Calculated properties

Task: estimate the RPA+ on r2SCAN's orbitals result for nickel interstitial migration in indium phosphide (zinc-blende, q=0).
Answer: migration barrier in all three dimensions 0.74 eV

Q: What does DFT-r2SCAN give for Mg migration by the vacancy mechanism in Y2O3 (Ia-3) (bixbyite, on Y's site, paired with a vacancy of Y, charge -4) (remark: The guest and the vacancy have formal charges of one sign, so they may repel, and be kept together only by the definition)?
A: The energy barrier for three-dimensional migration is 2.31 eV and the highest transition-state energy among solute hops is 1.70 eV.

Task: estimate the DFT-r2SCAN result for antimony interstitial migration in zinc selenide (zinc-blende, q=+1) (remark: this method missed its lab check).
Answer: migration barrier in all three dimensions 0.54 eV

Q: What does CCSD(T) embedded in RPA+ give for F migration by the vacancy mechanism in YOF (rhombohedral, charge +1) (remark: not checked against measurements)?
A: The migration energy for a single jump over the shortest distance (2.58 Å) is 0.14 eV.

Task: estimate the r2SCAN on a learned potential's paths result for nitrogen interstitial migration in ordered Sc0.5Al0.5N (Pmc21) (path: the easiest).
Answer: barrier height for migration 1.34 eV

Task: estimate the RPA+ on HSE06's orbitals result for tungsten interstitial migration in indium oxide (bixbyite, q=+4) (remark: In r2SCAN a form with the displaced host atom further from the guest, or the host further rearranged, lies up to 1.2 eV below the lowest compact form; If the spin changes on the way, to 2 unpaired electrons, the barrier in r2SCAN could be as low as 1.58 eV; If the spin changes on the way, to 2 unpaired electrons, the barrier in HSE06 could be as low as 1.50 eV; this method missed its lab check).
Answer: migration barrier in all three dimensions 1.96 eV

Q: What does r2SCAN on a learned potential's paths give for palladium interstitial migration in D022 VPd3 (path: the easiest)?
A: The barrier height for migration is 0.30 eV.

Q: What does DFT-HSE06 give for nitrogen interstitial migration in magnesium oxide (Fm-3m) (rock-salt, q=-1)?
A: The energy barrier for three-dimensional migration is 1.42 eV.

Task: estimate the RPA+ on HSE06's orbitals result for hafnium interstitial migration in alumina (corundum, q=+4) (remark: 1 of the search's elastic bands or relaxations gave no result, which could hide a lower path; r2SCAN's value in the smaller cell, where this and the later corrections are taken, differs from the larger cell's by 0.27 eV; this method missed its lab check).
Answer: migration barrier in all three dimensions 4.44 eV

Task: estimate the DFT-r2SCAN result for gallium interstitial migration in boron nitride (P63/mmc) (hexagonal, q=+1).
Answer: E_m in the (0 0 1) plane 0.22 eV

Task: estimate the DFT-r2SCAN result for V_Ni-mediated Nb_Ni diffusion in nickel (Fm-3m) (fcc).
Answer: energy barrier for three-dimensional migration 1.20 eV, highest transition-state energy among solute hops 0.65 eV, diffusion activation energy 2.53 eV, vacancy formation energy 1.52 eV and solute-vacancy binding energy (positive = attractive) 0.19 eV

Q: What does DFT-r2SCAN give for silver interstitial migration in yttrium fluoride (Pnma) (orthorhombic, q=0, unpaired electrons: 1)?
A: The migration barrier height along [0 1 0] is 0.59 eV and the upper bound for the barrier height of long-range 3-D migration is 1.15 eV.

Q: What does RPA+ on r2SCAN's orbitals give for phosphorus interstitial migration in zinc telluride (zinc-blende, q=-1) (remark: The final single points moved r2SCAN's barrier by -0.15 eV, so it depends on the k-points, or on which electronic state a run finds; this method missed its lab check)?
A: The diffusion barrier (at least along [1 0 -1]) is 0.52 eV.

Task: estimate the DFT-HSE06 result for B migration by the interstitial mechanism in SiC (P63mc) (4H, charge +1).
Answer: E_m in the (0 0 1) plane 1.01 eV

Q: What does RPA+ on r2SCAN's orbitals give for nitrogen interstitial migration in titanium dioxide (anatase, q=+3) (remark: this method missed its lab check)?
A: The migration barrier in all three dimensions is 1.67 eV.

Q: What does RPA+ on HSE06's orbitals give for iron interstitial migration in silica (α-quartz, q=+1, unpaired electrons: 3) (remark: this method missed its lab check)?
A: The E_mig for diffusion along [0 0 1] is 0.16 eV.